| Crystal | Case | Functional | Remark | Result |
|---|---|---|---|---|
| α-cristobalite SiO$_2$(101) with a single-silanol density of 4.9 nm⁻² | band of the skeletal bend at C bonded to Mo and O (mixed with the skeletal bend at Mo bonded to five C and O; antisymmetric Mo-C stretch of C bonded to Mo and O; the 4th highest in wavenumber of 4 such; 5 modes per cell) at the reacting site after the step Mo(CO)6 → Mo(CO)5* + CO, 1.6 nm² cell | rev-vdW-DF2 | not checked against measurements; the product may have lower forms; less sure, as it couples to atoms that were held | infrared intensity (per cell, field normal to the surface) 22 km/mol |
| (0001)-oriented α-Al$_2$O$_3$ with a hydroxylated surface (15.3 bridging OH sites/nm²) | band of the O-H stretch of OH bonded to two Al (the higher in wavenumber of 2 such; 3 modes per cell) at the reacting site before the step O-H* + SiMe3(NMe2) → O-SiMe3* + HNMe2, 1.4 nm² cell | GGA-PBEsol | not checked against measurements | infrared intensity (per cell, field normal to the surface) 35 km/mol |
| amorphous Ta$_2$O$_5$ surface with 4.7 OH groups per nm² | band of the O-H stretch of OH bonded to two Ta (the higher in wavenumber of 2 such; one mode per cell), 1.3 nm² cell | r2SCAN+rVV10 | not checked against measurements; one small patch, and a learned potential made the glass | infrared intensity (per cell, field normal to the surface) 19 km/mol |
| OH/H-terminated Si(100)-(2×1) (one of each per dimer, all OH on the same side of the dimer row) | band of the Si-O stretch of OH bonded to Si (4 modes per cell), 1.2 nm² cell | rev-vdW-DF2 | not checked against measurements | infrared intensity (per cell, field normal to the surface) 220 km/mol |
| hydroxylated ($\bar{1}$11) facet of monoclinic HfO$_2$ holding 2.3 H$_2$O molecules per nm² alongside 2.3 terminal and 2.3 bridging OH groups per nm² | band of the free O-H stretch of hydrogen-bonded OH2 bonded to Hf (3 modes per cell), 1.3 nm² cell | GGA-PBEsol | not checked against measurements | infrared intensity (per cell, field normal to the surface) 0.3 km/mol |
| Ge(001)-(2×1):H surface | band of the Ge-H stretch of GeH bonded to two Ge (one mode per cell) at the reacting site after the step H* + H* → H2(g) (with both atoms from the first of two neighbouring top atoms that aren't dimerised (GeH-H and GeH-H); each site atom also has an outer H), 2.6 nm² cell | GGA-PBEsol | not checked against measurements; the product may have lower forms; rough, from few k-points | infrared intensity (per cell, summed over both in-plane directions) 14 km/mol |
| hydroxylated m-ZrO$_2$($\bar{1}$11) with 4.5 bridging OH/nm² | band of the skeletal bend at Zr bonded to seven O (mixed with the skeletal bend at Mo bonded to Cl and four O; 3 modes per cell) at the reacting site after the step O-H* + MoO2Cl2 → O-MoO2Cl* + HCl, 1.3 nm² cell | GGA-PBEsol | not checked against measurements; the product may have lower forms; less sure, as it couples to atoms that were held | infrared intensity (per cell, field normal to the surface) 20 km/mol |
| bare Ru(0001) | band of the C-C stretch of CH bonded to two C and Ru (mixed with the bend of CH bonded to two C and Ru; the 4th highest in wavenumber of 4 such; one mode per cell) at the reacting site after the step aniline → NHPh* + H* (aniline dissociates at a bond to H), 1.0 nm² cell | GGA-PBEsol | not checked against measurements; the product may have lower forms | infrared intensity (per cell, field normal to the surface) 1.2 km/mol |
| β-Si$_3$N$_4$(0001) with surface densities of 6.0 nm⁻² for NH$_2$ and 6.0 nm⁻² for NH | band of the rock of NH2 bonded to Si (one mode per cell) at the reacting site before the step N-MoCl4* + NH3 → N-MoCl3(NH2)* + HCl (earlier: MoCl5 binds at N-H and loses Cl as HCl; one surface proton had also moved), 1.5 nm² cell | rev-vdW-DF2 | not checked against measurements; less sure, as it couples to atoms that were held | infrared intensity (per cell, field normal to the surface) 1.0 km/mol |
| bare copper (111) substrate | band of the skeletal bend at CH bonded to two C (mixed with the skeletal bend at CH bonded to two C and Cu; the 4th highest in wavenumber of 5 such; one mode per cell) at the reacting site after the step aniline → NHPh* + H* (aniline dissociates at a bond to H), 0.9 nm² cell | rev-vdW-DF2 | not checked against measurements; the product may have lower forms | infrared intensity (per cell, field normal to the surface) 0.0 km/mol |